Simulation summary

WC gives CuS (P63mc) a density of electronic states g(E) within roughly 0.2 eV on either side of the Fermi level of 0.804 states/eV per atom.
HSE06@PBE predicts that SiGeP2O (No. 4) (+0.5% (010) biaxial strain) has a theoretical direct gap Eg,dir of 2.252 eV.